DFT (r2SCAN) predicts that Ge5CdSe4Te2 [Pmm2] has a cell volume per atom of 24.3 Å³/atom.
SevenNet-l3i5 (machine-learned potential) gives MnNi3Al2 [P-3m1, no. 164] a frequency of the lowest Γ-point optical mode (negative values denote imaginary frequencies) of 75.81 1/cm.
rMGGAC predicts that BaPtTeS6 [P312, no. 149] has a calculated smallest valence-to-conduction band gap at the same k-point of 1.186 eV.
DFT (PBEsol) gives TaIr7 [Fm-3m, no. 225] a ΔHf of -0.30 eV/atom.